First-principles data

Ba1 La1 Pd2 (No. 123) was studied in r2SCAN, where its atomic volume equals 27 Å³ per atom.
As8 Sn2 Sr4 Th3 (No. 166) was studied in r²SCAN+rVV10, for its lowest face, where its surface formation energy per unit area equals 0.37 J m-2 and its ionisation energy (IE) for this crystal face equals 4.78 eV.
La6NbO12 (R-3) was studied in r2SCAN (remark: with most of the surface rearranged), where its Wulff-averaged surface energy equals 0.54 J m-2, its largest {hkl} Wulff area fraction equals 84 %, its degree of flatness of the equilibrium particle shape equals 1, its particle elongation (Gibbs–Wulff construction) equals 1.31, its sphericity of the equilibrium crystal shape equals 0.83 and its formation energy of a 5 nm nanoparticle equals -3.407 eV/atom.
Bi2 Mg1 O6 Pt1 (No. 14) was studied in HSE06, where its calculated electronic band gap equals 2.8 eV.
Ra2CeOsO6 (P63/mmc) was studied in r2SCAN, where its atomic volume equals 16 Å³ per atom.
Within learned potential, on a structure that it relaxed and DFT didn't, the (110) surface of CrPt4Ga2 (Ibam) is found to have a MLIP adsorption energy of H (MLIP-relaxed structure, no DFT relaxation) of -0.44 eV, an OH adsorption energy E<sub>ads</sub> by machine-learned force field (MLFF-optimised geometry, not re-optimised with DFT) of -0.12 eV and a machine-learning force field (MLFF) ΔE<sub>ads</sub>(H) − ΔE<sub>ads</sub>(OH) after MLFF relaxation with no DFT refinement of -0.32 eV.
Within r2SCAN, the (210) surface of Zr5Pt2In4 (Pnma) is found to have a surface formation energy of 1.5 J m-2.
Li1 Mg2 N4 Sc1 Sr2 (No. 4) was studied in r2SCAN, where its total magnetic moment per atom equals 0.0 μB per atom.
Within r2SCAN, cherepanovite (RhAs) is found to have a theoretical density of 9.46 g/cm^3, a formation energy with respect to competing phases of 23 meV/atom, a cohesion energy of 4.68 eV/atom and a D(E<sub>F</sub>) of 0.43 per eV per atom. In experiments on it, the density is 9.72 g/cm³ (cherepanovite, natural mineral with minor Ru, Pt, Ni, calculated from X-ray cell).
Within r²SCAN+rVV10, As1 Be1 Ga1 Te1 (No. 31) is found to have an atomic volume of 22 Å³ per atom.
Within HSE06, I2 Sn1 (No. 164) is found to have a calculated electronic band gap of 2.3 eV. When I2 Sn1 (C2/m) is measured, the band gap is 2.4 eV.
Within r2SCAN, La1 Lu1 O6 Te1 (No. 19) is found to have a theoretical density of 7.07 g/cm^3, a formation energy with respect to competing phases of -9 meV/atom and a cohesion energy of 5.82 eV/atom.
S5 Se3 Zr4 (No. 160) was studied in HSE06, where its calculated electronic band gap equals 0.8 eV.
Cs1 I3 Li2 (No. 63) was studied in r²SCAN+rVV10, where its atomic volume equals 36 Å³ per atom.
Within HSE06, Ge6 Si1 Sn1 (No. 121) is found to have a calculated electronic band gap of 0.6 eV.
Within r2SCAN, As2 Pa1 Rb1 (No. 166) is found to have a modulus of rigidity of 24 GPa and a modulus of elasticity of 60 GPa.